Computed values

With rev-vdW-DF2, we obtain for the reaction Al(C2H5)(Cp)* → Al(Cp)* + C2H5* on Al/Ru-terminated RuAl(110) (remark: this method puts whole depositions too far uphill; an adsorbate's ring lies on the surface, and has nearly left its metal) a reaction energy for separately adsorbed reactants and products of 0.18 eV.